YNiC2 in Amm2, orthorhombic; r2SCAN+rVV10; formation energy -0.46 eV/atom
antiperovskite MgNi3C; PBE; formation energy -0.14 eV/atom